## hexagonal Ga2S3 (P6_1)
r2SCAN with HSE06 band edges results
p-type Fermi-level pinning energy relative to the valence band maximum: 0.28 eV
n-type Fermi-level limit below the conduction band edge: 0.20 eV

## CaO
r2SCAN with HSE06 band edges results
remark: only lower bounds
p-type Fermi-level pinning energy relative to the valence band maximum: -0.10 eV
n-type Fermi-level limit below the conduction band edge: -0.37 eV

## CuTiPSe5 (P-1)
r2SCAN+rVV10 with HSE06 band edges results
p-type Fermi-level pinning energy relative to the valence band maximum: -0.30 eV
n-type Fermi-level limit below the conduction band edge: -0.23 eV

## M-YTaO4 (C2/c)
r2SCAN with HSE06 band edges results
remark: only lower bounds
p-type Fermi-level pinning energy relative to the valence band maximum: 1.19 eV
n-type Fermi-level limit below the conduction band edge: 0.49 eV

## BaZnSnS4 (Fdd2)
r2SCAN+rVV10 with HSE06 band edges results
p-type Fermi-level pinning energy relative to the valence band maximum: 0.81 eV
n-type Fermi-level limit below the conduction band edge: 0.64 eV

## Ag2CdGeS4 (Pmn2_1)
r2SCAN with HSE06 band edges results
p-type Fermi-level pinning energy relative to the valence band maximum: 0.22 eV
n-type Fermi-level limit below the conduction band edge: 0.37 eV

## rutile GeO2 (P42/mnm)
r2SCAN with HSE06 band edges results
p-type Fermi-level pinning energy relative to the valence band maximum: 0.46 eV

## Ag2HgSiS4 (Pmn2_1)
r2SCAN with HSE06 band edges results
p-type Fermi-level pinning energy relative to the valence band maximum: 0.24 eV
n-type Fermi-level limit below the conduction band edge: 0.57 eV

## Sr3Al2P4 (C2/c)
r2SCAN with HSE06 band edges results
p-type Fermi-level pinning energy relative to the valence band maximum: -0.10 eV
n-type Fermi-level limit below the conduction band edge: -0.20 eV

## Te2O3F2 (P-1)
r2SCAN+rVV10 with HSE06 band edges results
p-type Fermi-level pinning energy relative to the valence band maximum: 1.78 eV
n-type Fermi-level limit below the conduction band edge: 1.34 eV

## Ba3Al3As5 (R-3c)
r2SCAN+rVV10 with HSE06 band edges results
p-type Fermi-level pinning energy relative to the valence band maximum: 0.00 eV
n-type Fermi-level limit below the conduction band edge: 0.29 eV

## MgSn2O3 (Pnma)
r2SCAN with HSE06 band edges results
p-type Fermi-level pinning energy relative to the valence band maximum: -0.10 eV
n-type Fermi-level limit below the conduction band edge: 0.41 eV